Crystal  Space group  Case  Functional  Remark  Result
Sr4Ti4O11 (strontium titanium oxide)  Pmm2, #25  neutral vacant oxygen site (VO) (site 5 of 5), calculated in a cell of 38 atoms  optB88-vdW  -  mean density of states in a window of roughly ±0.4 eV centred on EF 0.348 states/eV per atom; spin polarisation of the electronic states near the Fermi level 8.56 %; largest on-site spin moment 0.344 Bohr magnetons
Ba3CaRh2O9  P-3m1  Ni substituting for Rh, 1 in 4  WC  -  mean density of states in a window of roughly ±0.4 eV centred on EF 0.470 states/eV per atom; spin polarisation of the electronic states near the Fermi level -17.35 %; net magnetic moment of the simulation cell (spin only) 6.808 Bohr magnetons; largest on-site spin moment 1.155 Bohr magnetons
NbRhAl2 intermetallic  Cmmm, #65  -  WC  -  mean density of states in a window of roughly ±0.4 eV centred on EF 0.393 states/eV per atom
Ti3VPdSi3 (titanium vanadium palladium silicide)  Pm, #6  -  r2SCAN-L  -  mean density of states in a window of roughly ±0.4 eV centred on EF 0.895 states/eV per atom
CaScSe2  P4/nmm  neutral C interstitial, 32-atom cell  PBEsol  -  mean density of states in a window of roughly ±0.4 eV centred on EF 0.315 states/eV per atom
VMo2TaS8 (vanadium molybdenum tantalum sulfide)  P3m1, #156  -  rVV10  doubtful  mean density of states in a window of roughly ±0.4 eV centred on EF 0.288 states/eV per atom; spin polarisation of the electronic states near the Fermi level -17.08 %
Co3Si (cobalt silicide)  P63/mmc, #194  rhodium replacing cobalt (RhCo), site fraction 1/18  BLYP  -  mean density of states in a window of roughly ±0.4 eV centred on EF 1.260 states/eV per atom
Sr5Pd2Sn intermetallic  Fmmm, #69  neutral vacant strontium site (VSr) (3-fold site), calculated in a cell of 32 atoms  LDA  -  mean density of states in a window of roughly ±0.4 eV centred on EF 0.519 states/eV per atom
Ti3AlC  Pm-3m  Sc substituting for Ti, 1 in 24  HSE06  -  mean density of states in a window of roughly ±0.4 eV centred on EF 0.442 states/eV per atom
CdSnAsSb  Cm  -  r2SCAN  -  mean density of states in a window of roughly ±0.4 eV centred on EF 0.072 states/eV per atom; Hill shear modulus 19.52 GPa; aggregate Young's modulus Y (VRH) 51.08 GPa; Hill-averaged Poisson ratio 0.309; speed of sound (longitudinal, polycrystalline) 3.546 km/s; polycrystalline transverse sound velocity 1.865 km/s
Hf5IrNi2 intermetallic  Fmmm, #69  neutral nickel-on-hafnium antisite defect (NiHf) (15-fold site), calculated in a cell of 32 atoms  r2SCAN+rVV10  -  mean density of states in a window of roughly ±0.4 eV centred on EF 0.873 states/eV per atom
HfTaNb2S8 (hafnium tantalum niobium sulfide)  -  nitrogen replacing sulfur (NS) (next to 2 Nb and 1 Ta) in a sheet, site fraction 1/24  r2SCAN  -  mean density of states in a window of roughly ±0.4 eV centred on EF 0.300 states/eV per atom
CdSiAs2  P-4m2  B substituting for Si, 1 in 8  LDA  -  mean density of states in a window of roughly ±0.4 eV centred on EF 0.256 states/eV per atom
ZrMoN2 (zirconium molybdenum nitride)  P-6m2, #187  phosphorus replacing nitrogen (PN) (next to 3 Mo and 2 Zr), site fraction 1/16  HISS  -  mean density of states in a window of roughly ±0.4 eV centred on EF 0.253 states/eV per atom
Ru3CuAl4  Pmmm  -  HSEsol  -  mean density of states in a window of roughly ±0.4 eV centred on EF 0.174 states/eV per atom
Cu2C3S3  P-1, #2  germanium replacing carbon (GeC) (site 3 of 3), site fraction 1/12  MS-PBEl  doubtful: the average over energy may be far from the value at the Fermi level itself, and can even change the other way  mean density of states in a window of roughly ±0.4 eV centred on EF 0.213 states/eV per atom
Mg6InAl  P4/mmm  Cd substituting for Mg (next to 4 In and 8 Mg), 1 in 24  MS1  -  mean density of states in a window of roughly ±0.4 eV centred on EF 0.399 states/eV per atom
Sr2PdNi3Sn4 intermetallic  P-4m2, #115  -  r2SCAN+rVV10  -  mean density of states in a window of roughly ±0.4 eV centred on EF 0.580 states/eV per atom
rocksalt InN  Fm-3m, #225  arsenic replacing indium (AsIn), site fraction 1/16  PBEsol  -  mean density of states in a window of roughly ±0.4 eV centred on EF 0.038 states/eV per atom
ZrMo3S8 (zirconium molybdenum sulfide)  Imm2, #44  phosphorus replacing sulfur (PS) (site 2 of 4), site fraction 1/16  r2SCAN+D3(BJ)  -  mean density of states in a window of roughly ±0.4 eV centred on EF 0.320 states/eV per atom
Ba4LaRu3O12 (barium lanthanum ruthenium oxide)  R-3m, #166  iron replacing ruthenium (FeRu) (site 1 of 2), site fraction 1/6  r2SCAN  not the ground state; doubtful: the run may have ended in a false, metastable or unconverged electronic or spin state  mean density of states in a window of roughly ±0.4 eV centred on EF 0.250 states/eV per atom; spin polarisation of the electronic states near the Fermi level -91.71 %; net magnetic moment of the simulation cell (spin only) 12 Bohr magnetons; largest on-site spin moment 1.626 Bohr magnetons
hexagonal BaFeO3  -  neutral vacant barium site (VBa) (site 2 of 2), calculated in a cell of 30 atoms  LDA+U  -  mean density of states in a window of roughly ±0.4 eV centred on EF 0.175 states/eV per atom; spin polarisation of the electronic states near the Fermi level 32.24 %; net magnetic moment of the simulation cell (spin only) 22.15 Bohr magnetons; largest on-site spin moment 4.139 Bohr magnetons
La3NPBi  P21/m, #11  -  optPBE-vdW  -  mean density of states in a window of roughly ±0.4 eV centred on EF 0.152 states/eV per atom
D022 VAl3  -  -  BEEF-vdW  -  mean density of states in a window of roughly ±0.4 eV centred on EF 0.297 states/eV per atom